{"formula": "MgIn₂Ga", "sg": "I4̄m2", "xc": "SevenNet-l3i5 (machine-learned potential)", "VRH shear modulus G [GPa]": 2.05, "Young's modulus (Voigt–Reuss–Hill average) [GPa]": 6.05, "Poisson's ratio (Voigt–Reuss–Hill average)": 0.474, "longitudinal wave speed c_L in a polycrystal [km s⁻¹]": 2.709, "transverse acoustic velocity v_T in polycrystalline form [km s⁻¹]": 0.599, "Debye temperature derived from elastic moduli [K]": 71.17}
{"formula": "In5AsSb4", "sg": "R-3m", "xc": "HSE12s", "theoretical band-gap energy [eV]": 0.00}
{"formula": "(100) NiSi surface", "sg": "Pmmn", "case": "d_slab = 7.4 Å", "xc": "PBEsol", "WF [eV]": 4.95, "experiment": "NiSi (Pnma): work function 4.7 eV"}
{"formula": "ZnIn2SSe3", "sg": "P1", "case": "Br substituting for Se (site 2 of 3), 1 in 15", "xc": "HSE06", "theoretical widest band gap in the vicinity of the Fermi level [eV]": 1.905, "theoretical ε(lowest unoccupied) − ε(highest occupied) [eV]": 0.000}
{"formula": "SrYAuSe3", "sg": "P21/m", "case": "(010) surface, 10.2 Å film", "xc": "HSE06", "ionization energy [eV]": 5.81}
{"formula": "Pt₂B", "sg": "P6₃/mmc", "xc": "optB88-vdW", "density of states within about 0.4 eV of the Fermi energy [states/eV per atom]": 0.505}
{"formula": "L12 Ni₃Sn", "sg": "Pm3̄m", "case": "hafnium-for-tin substitution (Hf(Sn)), 1-in-8 replacement", "xc": "PBEsol", "ΔE_sub [eV]": -1.16}
{"formula": "(010) CaMg₂Rh surface", "sg": "Pnma", "case": "d_slab = 11.7 Å", "xc": "HSE06", "remark": "doubtful", "density of states within about 0.2 eV of the Fermi energy [states/eV per atom]": 0.412}